{"formula": "PdPtTe2Se2", "sg": "Pm, #6", "case": "sheet, 2 layers thick", "xc": "r2SCAN+rVV10", "remark": "doubtful", "work function φ [eV]": 5.51}
{"formula": "ordered Al0.25Ga0.75", "sg": "Pm-3m, #221", "xc": "PET-OMat-S (machine-learned potential)", "V/N [Å³ per atom]": 18.2}
{"formula": "GeSb2Te4", "sg": "R3m", "experiment": "GeSb2Te4 (layered tetradymite-like, R-3m): formation enthalpy = -79.14 kJ/mol (298 K, silver-saturated, extrapolated from 455-505 K, EMF of galvanic cells)", "xc": "SevenNet-0 (machine-learned potential)", "remark": "doubtful: it includes the strain energy of another functional's geometry", "E_form [eV atom⁻¹]": -0.14}
{"formula": "mercury (Hg)", "sg": "P6/mmm, #191", "xc": "PBEsol", "unit-cell edge length a [Å]": 5.245, "c-axis length [Å]": 3.065}
{"formula": "Al5Cu4Ag", "sg": "Cm, #8", "case": "(010) surface, 6.1 Å thin film", "xc": "PBEsol", "average nearest-neighbour interatomic distance [Å]": 2.489, "geometric slab thickness excluding atomic radii [Å]": 4.330, "minimum interatomic distance [Å]": 2.426}
{"formula": "β-gallium selenide", "case": "sheet, 3 layers thick", "experiment": "GaSe (phase not stated): electron affinity = 3.35 eV", "xc": "optB86b-vdW", "electron affinity χ [eV]": 4.27}
{"formula": "WTi9Ge6", "sg": "Amm2, #38", "case": "neutral germanium vacancy (site 4 of 4), 32-atom cell, chemical potentials of the pure elements", "xc": "PET-OMAD-S (machine-learned potential)", "E_f [eV]": 3.48}
{"formula": "Sb2Se2Te", "sg": "R3m, #160", "case": "sheet, 2 layers thick", "xc": "PBE+D3(BJ)", "remark": "doubtful", "electron affinity χ [eV]": 5.04}